First-principles data

When Er(Ga) in CuAu-ordered AlGaAs₂ in P4̄m2 (ordered alloy) is calculated with DD-RSH-CAM, the only stable charge is 0.00 e.